formula, symmetry, theory, formation energy [eV/atom], measured
LiSc7B8O4, No. 164, r²SCAN, -1.81, -
Cs2LiCu5Se6, P42/nnm, r²SCAN, -0.65, -
CaPbFeNbO6, No. 146, r2SCAN+U, -2.47, -
alpha-alane, -, r²SCAN, -0.07, "formation enthalpy = -11.42 kJ/mol (α, 298 K)"
tin monosulfide, No. 129, optB86b-vdW, -0.40, SnS (Pnma): formation enthalpy = -101.8 kJ/mol (298 K)
trifluorosulfonium tetrafluoroborate, No. 198, HSE06+D3, -2.29, "(SF3)(BF4) (phase not stated): formation enthalpy = -2025 kJ/mol, or -2.332 eV/atom (298 K)"
YInS2, No. 166, r²SCAN, -1.63, -
W2HCl5, No. 8, r2SCAN+U+rVV10, -0.82, -
Rb2WO2F4, No. 8, r²SCAN, -2.89, -
ThPdSn, No. 216, r²SCAN, -0.95, -
Cs4FeIrO6, No. 5, r2SCAN+U, -1.45, -
LiAg3Si2O6, Pca21, r2SCAN+rVV10, -1.87, -